Formula; Symmetry; System; Functional; Remark; Result
Zr(NEtMe)4 adsorbed on bare TiN(100); -; coverage 0.56 per nm², intact; rev-vdW-DF2; -; shortest Zr_ads–N_surf bond distance 2.34 Å
HfN; Fm-3m; Al migration by the interstitial mechanism; PBEsol on r2SCAN geometries; not checked against measurements; "barrier to long-range 3D migration 2.02 eV; highest saddle-point energy along the Al diffusion path relative to bulk Al 11.41 eV; energy of the true interstitial relative to the lowest-energy configuration, in which it occupies a host site 0.10 eV; direct interstitial hopping barrier (no intermediate substitutional configuration) 1.92 eV"
In–N bond cleavage in In(OH)F(H2O)-NHIn(OH)2(H2O) (a cluster model of InN) by HF in aqueous solution; -; 3 additional explicit waters, etchant concentration 1 mol/L, via initial coordination of the entering group to the metal; PBE0-D3(BJ)/SMD//B3LYP-D4; "this method missed its lab check; the change with temperature is unreliable; the metal has fewer neighbors than in many solids, so may react far more easily than its film; the metal may hold too few waters; ωB97M-V's barriers on metals are below measured ones; forms with a further bridge, which can be much lower, were left out"; log10(k_Eyring/s⁻¹) per bond at 80 °C with 1 mol/L etchant 4.1
hydroxylated monoclinic ZrO2(-111) surface (4.5 bridging OH/nm²); -; "surface Zr atom (bonded to 6 O, and to O of the adsorbate; 1.3 Å below the adsorbate-free surface's top heavy atom) beside reacted H2O2 (split into HO2 (on Zr) and H (on O)), surface concentration Γ = 0.75 nm⁻²"; r2SCAN ΔSCF on r2SCAN+rVV10 geometries; "its lab check passed, but had no case like this; other products may be lower; less sure for a transition metal in a compound"; "Zr 3d5/2 relative binding energy (substrate line set to zero) 0.44 eV; initial-state component of the Zr 3d5/2 binding energy shift with respect to the substrate line 0.37 eV; Zr 3d5/2 XPS shift due to final-state effects, measured from the substrate's own peak 0.07 eV"
monoclinic hafnium(IV) oxide; -; Se_O defect, O site surrounded by 3 Hf atoms averaging 2.08 Å away, m_tot(q = 0) = 0 μB, m_tot(q = -1) = 1 μB; HISS; "the host also self-traps holes; such values missed their lab check"; vertical PL energy, valence band hole captured by the defect at q = -1 5.26 eV
clean (111) surface of copper; -; O atom (bonded to C, and to 2 Cu of the surface) of intact adsorbed HCHO, surface concentration Γ = 1.14 nm⁻²; RPBE ΔSCF on r2SCAN+rVV10 geometries; not checked against measurements; O 1s binding energy plus the adsorbate-free surface's work function minus the 1s binding energy of O bonded to C in gaseous HCHO -4.43 eV
wurtzite GaN with B on 16.7% of the cation sites; -; (0001) film at +3% biaxial strain, one quasi-random Ga40B8N48 cell; DFT (PBEsol); not checked against measurements; "a-axis lattice constant 3.166 Å; lattice constant c 4.956 Å"
pair of neutral Ar and Ga atoms in vacuum; -; lowest electronic state found, relative to the separated-atom limit; scalar-relativistic MP2; not checked against measurements; "energy relative to the separated atoms at R = 2.4 Å 0.626 eV; energy relative to the separated atoms at R = 2.6 Å 0.302 eV; energy relative to the separated atoms at R = 2.8 Å 0.129 eV; energy relative to the separated atoms at R = 3 Å 0.040 eV; energy relative to the separated atoms at R = 3.25 Å -0.009 eV"
surface reaction cyclo[CH(SiCl2)CHCHCHCH](ads) → cyclo[CH(SiCl)CHCHCHCH](ads) + Cl(ads) on CoSi2(110) with mixed Co/Si termination; -; -; rev-vdW-DF2; -; "breaking Cl-Si bond distance at the TS 3.14 Å; magnitude of the TS imaginary frequency with the slab atoms held fixed 26 cm^-1; net atomic Bader charges summed over the adsorbate in the transition state -1.44 e; zero-point energy contribution to the forward activation barrier -0.02 eV"
SiO2 (amorphous, dried, strained and exposed Si, free OH: 1.4/nm²); -; "O atom (in C2F3O2; bonded to C) of reacted CF3COOH (split into C2F3O2 (on Si) and H (on O)), surface concentration Γ = 0.69 nm⁻²"; HSE06 ΔSCF on r2SCAN+rVV10 geometries; "its lab check passed, but had no case like this; one small patch, and a learned potential made the glass; the surface is metastable, as it has a lower form; other products may be lower"; "O 1s BE (vs. E_vac of the adsorbate-free surface, one-point calibration to experiment) 538.88 eV; O 1s relative binding energy (substrate line set to zero) 0.72 eV"
IGZO (ZnInGaO4); #160; Be_Zn defect, direction-averaged, ordered cell, neutral charge state; r2SCAN + T-matrix and Boltzmann transport; "this method missed its lab check; the real, disordered material conducts heat much less well"; n_defect for a 10% reduction in κL at 300 K 1e+20 cm^-3
neutral hydrolysis of the Ge–H bond of SiGe in aqueous media (cluster model: Ge(SiH3)F2–H); -; +3 explicit H2O, pure H2O, associative; LC-ωPBE-D3(BJ)/SMD//B3LYP-D4; this method missed its lab check; "Gibbs energy change ΔG for forming the prereaction complex from the separated reactants at 25 °C 22.1 kJ/mol; Gibbs free energy difference ΔG at 25 °C of transition state 1 (Ge-O formation accompanied by H transfer) with respect to the sum of the isolated reactants 62.1 kJ/mol; ΔG of the adduct intermediate with respect to the separate reactants at 25 °C 30.9 kJ/mol; Gibbs free energy ΔG at 25 °C of the second transition state, in which the Ge–H bond breaks and hydrogen is transferred, referenced to infinitely separated reactants 121.8 kJ/mol; ΔG(separated reactants → product complex) at 25 °C 5.5 kJ/mol"
free-standing (001) slab of tetragonal (P42/nmc) Hf0.5Zr0.5O2 with 6 cation layers; -; hkl relative to a 3.6 Å × 3.6 Å × 5.2 Å cell, alternating Hf and Zr cation planes, each surface covered with 2 H2O per 26 Å² cell; r2SCAN+rVV10; "not checked against measurements; it may have no barrier to the lower form; only metastable"; "σ_surf along the 5.06 Å cell vector (tension-positive convention) -2.63 N/m; surface stress in the in-plane direction orthogonal to the 5.06 Å edge of the surface cell (positive values tensile) 0.48 N/m; absolute off-diagonal component of the surface stress tensor, with one axis along the 5.06 Å cell edge 1.49 N/m"
amorphous InGaZnO_x (In/Ga/Zn molar ratio 1/2/1); -; "H atom (neighbours In at 1.79 Å (which has 5 O), Zn at 2.02 Å (4 O); nearest O at 2.32 and 2.55 Å) at an O vacancy holding two H (charge 0; as two H on metals; the missing O was bonded to 1 In, 2 Ga and 1 Zn; nearest metals Zn at 1.9 Å, Ga at 2.0 Å, In at 2.2 Å, Ga at 3.0 Å and Ga at 3.2 Å)"; HSE06 on r2SCAN geometries; "such values missed their lab check, which had only other elements; a learned potential made the glass; includes a lasting rearrangement of the glass"; "electric quadrupole coupling constant C_Q of the ²H nucleus 0.044 MHz; quadrupole asymmetry parameter η 0.28"
SiMe2Cl2 adsorbed on bare Ge(100), with buckled dimers (p(2×2)); -; adsorbed as the whole molecule, 0.78 per square nanometre; rev-vdW-DF2//r2SCAN+rVV10; "the same calculation in r2SCAN+rVV10 missed its lab check; at best metastable, as a reacted form is lower in r2SCAN+rVV10"; binding energy to the surface (negative if bound) -0.49 eV
amorphous In-Ga-Zn oxide (In:Ga:Zn = 1:1:2); -; "O atom (bonded to 1 In, 1 Ga and 1 Zn; 3.62 Å from the defect) at an O vacancy holding one H (charge -1; as H on metal; the missing O was bonded to 2 Ga and 1 Zn; nearest metals In at 1.8 Å, Zn at 2.1 Å, Ga at 2.7 Å, In at 3.0 Å and Ga at 3.1 Å)"; HSE06 on r2SCAN geometries; "such values missed their lab check; a learned potential made the glass; it may ionize in a larger cell; metals trap two of the electrons, and in HSE06 such forms are almost never as stable as charge +1"; nuclear quadrupole coupling constant C_Q of ¹⁷O 4.79 MHz
aqueous complexation of [Ga(H2O)6]³⁺ with the dianion C4H4O6²⁻ yielding [Ga(C4H4O6)(H2O)4]⁺ plus 2 H2O; -; ligand, in any protonation state: L-tartrate; ωB97M-V/SMD//B3LYP-D4 with 12 explicit outer waters; "this method missed its lab check; the method's mean absolute error on like measurements is 1.8 log units"; "log stability constant (log₁₀ K) at 25 °C 5.8; standard-state reaction Gibbs free energy (25 °C) -33.4 kJ/mol"
Ru(0001) + 1.0 F nm⁻² (terrace); -; etch step *RuOF + *F → RuOF2(g) (the Ru is an adatom, and takes F from the terrace), lateral cell area of 1.01 nm²; RPBE//r2SCAN+rVV10; "not checked against measurements; its electronic state is in doubt; the open-shell product is less sure"; max_(i<j) (Ej − Ei) along the reaction path, including desorption 3.21 eV
elementary step SiHCl3* → SiCl3* + H* on the Si termination of tetragonal MoSi2(112) at 12.1 nm⁻² O precoverage; -; simulation cell of 1.24 nm² in the surface plane; rev-vdW-DF2; "this method missed its lab check on clean surfaces' barriers; the surface itself rearranges; the layer has a lower arrangement that the search missed; may include a further rebuilding of the surface; only an estimate, as no saddle converged"; activation energy (Ea) relative to the adsorbed reactant state 0.93 eV
bulk GaN (P63mc) in which tin occupies 6.25% of the gallium positions (impurity density 2.7×10²¹ cm⁻³); -; periodic dopants in charge state q = 0, undoped lattice parameters from r2SCAN, w/o SOC; LAK on r2SCAN geometries; not checked against measurements; rms electron–impurity matrix element times supercell volume at momentum transfer 0.61 Å⁻¹, 1.21 eV from the band edge 110 eV Å³
alpha-Al2O3; R-3c; C on Al's site next to interstitial H, charge 0, C3 symmetry, local vibrational mode: the 3rd highest of 4; DFT (r2SCAN); -; "KE(defect C)/KE(mode) 0.55; mode kinetic energy fraction on O at 1.44 Å from the defect's C 0.13; proportion of the vibrational mode's kinetic energy carried by an O neighbour 1.45 Å away from the C of the defect (greater share of 2 such neighbours) 0.12; fraction of the mode's kinetic energy on an O atom 1.45 Å from the defect's C (smaller fraction of 2 such atoms) 0.12; KE(defect H)/KE(mode) 0.04; angle of the mode eigenvector to the crystallographic c axis at the defect's carbon atom 2 deg"
dissociation of adsorbed CH3CHCH2 into adsorbed CH2CHCH2 and H on CH3C-precovered Rh(111) (4.0 CH3C per nm²); -; simulation cell of 1.01 nm² in the surface plane; optB88-vdW//rev-vdW-DF2; not checked against measurements; energy change of the surface reaction, each species adsorbed on its own -0.38 eV
dissociation of adsorbed CH3O into adsorbed HCHO and H on Ir(111); -; -; rev-vdW-DF2; this method missed its lab check; activation energy (Ea) relative to the adsorbed reactant state 0.30 eV
gas-phase ion-pair formation e⁻ + Co(NH2)(chd) → Co(chd)⁺ + NH2⁻ + e⁻; -; chd: 1,3-cyclohexadiene; PBE0-D3(BJ)//ωB97X-D3(BJ); "not checked against measurements; a ground state's spin is unsure"; thermochemical threshold at 0 K 8.69 eV